{"formula": "Si-C bond breaking by H2O in the water-solvated Si(NH2)3-CH2SiH3 cluster model of SiCN", "case": "microsolvated by 3 additional waters, in pure water, associative channel", "xc": "r2SCAN-D4/SMD//B3LYP-D4", "remark": "this method missed its lab check", "Gibbs free energy change from the separated reactants to the product complex at 25 °C [kJ/mol]": -111.4}